{"formula": "a-SiO2 (4.1 OH/nm²)", "case": "(cyclopentadienyl)tris(dimethylamido)hafnium adsorbed on a full inhibitor layer of 2,2,6,6-tetramethyl-3,5-heptanedione (enol) (bound by Hthd + OH* → C11H19O2* + H2O; 1.4 per nm²), less one molecule per cell,, 1.45 nm² periodic slab model", "xc": "transition-state theory on rev-vdW-DF2//r2SCAN+rVV10", "remark": "not checked against measurements; one patch of a glass that a learned potential made; the slab has a lower form; with estimated vibrations", "Arrhenius activation energy of molecular desorption (250 °C) [eV]": 0.81, "log10 of the rate constant of molecular desorption in s⁻¹ (150 °C)": 9.4, "log10 of the rate constant of molecular desorption in s⁻¹ (250 °C)": 11.3, "log10 of the rate constant of molecular desorption in s⁻¹ (350 °C)": 12.5}
{"formula": "clean tungsten (110) surface", "case": "tetrakis(dimethylamido)hafnium adsorbed on a full inhibitor layer of pyrrole (bound by pyrrole → C4H4N* + ½ H2; 4.7 per nm²), less one molecule per cell,, 1.48 nm² periodic slab model", "xc": "transition-state theory on r2SCAN+rVV10", "remark": "not checked against measurements; with estimated vibrations", "Arrhenius activation energy of molecular desorption (250 °C) [eV]": 1.07, "log10 of the prefactor of molecular desorption in s⁻¹ (250 °C)": 19.1, "log10 of the rate constant of molecular desorption in s⁻¹ (150 °C)": 6.3, "log10 of the rate constant of molecular desorption in s⁻¹ (250 °C)": 8.8, "log10 of the rate constant of molecular desorption in s⁻¹ (350 °C)": 10.4}